First-principles data

[r2SCAN+rVV10] PdSiI4 (I-4, no. 82): density = 5.04 g/cm³, energy above competing phases = 280 meV/atom, cohesive energy = 2.64 eV/atom
[DFT (LDA)] FeCo2Ge (Fm-3m, no. 225): density = 9.42 g/cm³, states at Fermi level = 1.47 per eV per atom
[DFT (r2SCAN)] AlRhTm (Pnma, no. 62): density = 9.00 g/cm³, energy above competing phases = -47 meV/atom, states at Fermi level = 0.53 per eV per atom
[r2SCAN+rVV10] Ru2CsAs2 (I4/mmm, no. 139): density = 6.78 g/cm³, cohesive energy = 4.54 eV/atom, states at Fermi level = 0.53 per eV per atom
[DFT (r2SCAN)] ZrOSe (P2_13, no. 198): density = 6.19 g/cm³, energy above competing phases = 33 meV/atom, cohesive energy = 6.30 eV/atom
[DFT (PBE)] ReSc3 (Fm-3m, no. 225): density = 6.80 g/cm³, energy above competing phases = 182 meV/atom, cohesive energy = 5.00 eV/atom, states at Fermi level = 1.40 per eV per atom
[r2SCAN+rVV10] Hf2Tl3C (P-3m1): density = 12.99 g/cm³, cohesive energy = 5.08 eV/atom, states at Fermi level = 0.287 per eV per atom
[DFT (r2SCAN)] MgMo6S8 (P-1): density = 4.87 g/cm³, cohesive energy = 4.83 eV/atom, states at Fermi level = 0.178 per eV per atom
[DFT (r2SCAN)] LiCoC2O6 (R-3, no. 148): density = 3.63 g/cm³, energy above competing phases = -12 meV/atom, cohesive energy = 5.42 eV/atom
[DFT (r2SCAN)] Hf2S (P-3m1, no. 164): density = 11.15 g/cm³, energy above competing phases = 30 meV/atom, cohesive energy = 6.37 eV/atom, states at Fermi level = 0.24 per eV per atom; vs experimental value: Hf2S (P63/mmc): density 11 g/cm³ (x-ray)
[DFT (PBE)] BaCa2Au3 (Cmcm): density = 7.75 g/cm³, energy above competing phases = 25 meV/atom, cohesive energy = 3.24 eV/atom, states at Fermi level = 0.56 per eV per atom
[DFT (r2SCAN)] AlCu4Ba (Cmmm, no. 65): density = 6.58 g/cm³, energy above competing phases = 111 meV/atom, states at Fermi level = 0.43 per eV per atom
[DFT (r2SCAN)] Li3NaCl4 (Pm-3m, no. 221): density = 2.11 g/cm³, energy above competing phases = 27 meV/atom, cohesive energy = 3.42 eV/atom
[DFT (r2SCAN)] NiCoSc (R3m, no. 160): density = 6.64 g/cm³, energy above competing phases = 20 meV/atom, cohesive energy = 4.84 eV/atom, states at Fermi level = 0.78 per eV per atom
[DFT (r2SCAN)] Be4Zr3H (Imm2, no. 44): density = 4.82 g/cm³, cohesive energy = 4.57 eV/atom, states at Fermi level = 0.48 per eV per atom
[r2SCAN+rVV10] AcTlTe2 (Fm-3m, no. 225): density = 8.60 g/cm³, energy above competing phases = 85 meV/atom, cohesive energy = 4.07 eV/atom
[DFT (PBEsol)] U5Tl16K4O25 (Cm, no. 8): density = 8.66 g/cm³
[DFT (r2SCAN)] Ga4CdTe8 (P-42m, no. 111): density = 5.32 g/cm³, energy above competing phases = 81 meV/atom, cohesive energy = 2.68 eV/atom, states at Fermi level = 0.46 per eV per atom
[DFT (r2SCAN)] Pt2SmSi2 (I4/mmm, no. 139): density = 11.34 g/cm³, energy above competing phases = 81 meV/atom, states at Fermi level = 0.52 per eV per atom
[DFT (PBEsol)] SnPd7S (Amm2, no. 38): density = 10.84 g/cm³, states at Fermi level = 0.42 per eV per atom
[r2SCAN+rVV10] BaNH (Pnma, no. 62): density = 4.96 g/cm³, energy above competing phases = -80 meV/atom, cohesive energy = 3.90 eV/atom
[DFT (r2SCAN)] Be3SrO4 (P-62c, no. 190): density = 3.65 g/cm³, energy above competing phases = -10 meV/atom, cohesive energy = 6.06 eV/atom
[r2SCAN+rVV10] RuY2Li (Fm-3m, no. 225): density = 5.71 g/cm³, energy above competing phases = 6 meV/atom, cohesive energy = 4.47 eV/atom, states at Fermi level = 0.63 per eV per atom
[DFT (r2SCAN)] ZrMgTeO6 (P321, no. 150): density = 5.38 g/cm³, energy above competing phases = -26 meV/atom, cohesive energy = 5.42 eV/atom
[DFT (PBE)] GaLiGe (P6_3mc, no. 186): density = 4.67 g/cm³, energy above competing phases = 9 meV/atom, cohesive energy = 2.93 eV/atom, states at Fermi level = 0.08 per eV per atom; vs experimental value: density 4.84 g/cm³ (hexagonal, from lattice constants)
[DFT (r2SCAN)] IrOs2W2 (Cmcm, no. 63): density = 21.15 g/cm³, energy above competing phases = 89 meV/atom, cohesive energy = 7.95 eV/atom, states at Fermi level = 0.70 per eV per atom
[DFT (r2SCAN)] rock-salt SrS (Fm-3m, no. 225): density = 3.60 g/cm³, cohesive energy = 4.84 eV/atom; vs experimental value: density 3.7 g/cm³ (NaCl type), cohesive energy 910 kJ/mol (heats of formation)
[r2SCAN+rVV10] AcOI (P4/nmm, no. 129): density = 7.36 g/cm³, energy above competing phases = -191 meV/atom, cohesive energy = 5.82 eV/atom
[DFT (r2SCAN)] Ba2PO4I (Pbcm, no. 57): density = 5.15 g/cm³, energy above competing phases = 26 meV/atom, cohesive energy = 5.45 eV/atom
[r2SCAN+rVV10] GaCl (Cmcm, no. 63): density = 3.69 g/cm³, cohesive energy = 2.96 eV/atom
[DFT (r2SCAN)] NiDyB4 (I4/mmm, no. 139): density = 7.35 g/cm³, energy above competing phases = -33 meV/atom, states at Fermi level = 0.28 per eV per atom
[DFT (r2SCAN)] SrS2 (C2/c, no. 15): density = 3.27 g/cm³, cohesive energy = 4.18 eV/atom